DFT results

Compound	Symmetry	Case	Method	Result	observed
trigonal Ni<sub>2</sub>CeRbAs<sub>2</sub>	P-3m1	-	DFT-PBEsol	electrical resistivity at 300 K 33.3 μΩ cm	-
monoclinic ThMn<sub>2</sub>Tl<sub>2</sub>Se<sub>5</sub>	C2/m	-	DFT-r2SCAN	D<sub>calc</sub> 6.51 g/cc; cohesion energy 4.04 eV/atom	-
trigonal AuRa<sub>3</sub>	P-3m1	-	DFT-r2SCAN	D<sub>calc</sub> 6.07 g/cc; energy relative to the most stable decomposition products 25 meV per atom; cohesion energy 2.33 eV/atom; N(E<sub>F</sub>) 1.02 per eV per atom	-
cubic AlTl<sub>3</sub>F<sub>6</sub>	Fm-3m	-	DFT-HSE06	calculated bandgap 4.82 eV	-
monoclinic TiAlRbO<sub>4</sub>	Cm	-	r²SCAN, static, by perturbation theory	zero-frequency second-order non-linear optical coefficient d of the powder 2.98 pm/V; maximum static nonlinear optical coefficient d over all directions for parallel polarisations 4.17 pm/V	-
trigonal SnAlBaH	P3m1	-	DFT-r2SCAN	magnetic moment 0.00 μB/atom	-
tetragonal Al<sub>2</sub>RhFe	I4/mmm	-	DFT-r2SCAN	formation energy from the elements -0.68 eV/atom	-
cubic Cs<sub>6</sub>OSe<sub>2</sub>	Fm-3m	-	r²SCAN+rVV10	magnetic moment 0.00 μB/atom	-
monoclinic Cu<sub>3</sub>Ge<sub>4</sub>As<sub>7</sub>	C2	-	PBEsol, at 300 K with vibrations	mean atomic volume at T = 300 K from the PBEsol functional with lattice vibrations 21.48 Å^3/atom	-
monoclinic Zr<sub>4</sub>N<sub>5</sub>	C2/m	-	r²SCAN+rVV10	spectral bandwidth of optical hyperbolicity 0.32 eV; chroma C* 17; CIELAB L* 51; color coordinate a* 7; colour coordinate b* -16; smallest principal value of ħω_p 1.78 eV	-
orthorhombic IrSBr	Pmmn	-	r²SCAN, of the electrons alone	birefringence 3.559; refr. index 4.050	-
trigonal MnBiTe<sub>2</sub>I	P3m1	-	r²SCAN+rVV10	D<sub>calc</sub> 6.54 g/cc; energy relative to the most stable decomposition products 18 meV per atom; cohesion energy 2.96 eV/atom	-
orthorhombic BiCO<sub>3</sub>F	Fdd2	-	DFT-HSE06	calculated bandgap 6.00 eV	-
Tl2SnAs2S6	P-3	-	rev-vdW-DF2	D<sub>calc</sub> 5.12 g/cc; energy relative to the most stable decomposition products -12 meV per atom	density = 5.24 g/cm³ (erniggliite, X-ray density)
tetragonal Ga<sub>5</sub>Mg<sub>3</sub>	P4/mmm	-	DFT-r2SCAN	D<sub>calc</sub> 4.82 g/cc; energy relative to the most stable decomposition products 84 meV per atom; cohesion energy 2.49 eV/atom; N(E<sub>F</sub>) 0.35 per eV per atom	-
layered LiRhO2	R-3m	temperature: 300, grain: 20	Boltzmann equation in r²SCAN	average lattice thermal conductivity at 300 K from the Boltzmann transport equation with r2SCAN 6.52 W/(m K); 300 K lattice thermal conductivity (LTC) in the lowest-κ direction from r2SCAN Boltzmann transport calculations 2.83 W/(m K); lattice thermal conductivity anisotropy ratio κ<sub>max</sub>/κ<sub>min</sub> at 300 K (BTE, r2SCAN) 2.96; mean ratio of phonon line width to phonon frequency at 300 K (DFT-BTE, r2SCAN) 6.1 %; ratio of coherence conductivity κ<sub>c</sub> to total lattice thermal conductivity κ<sub>L</sub> at 300 K (BTE with the r2SCAN functional) 5 %; r2SCAN κ<sub>ph</sub> at 300 K for a crystallite size of 20 nm 4.3 W/(m K)	-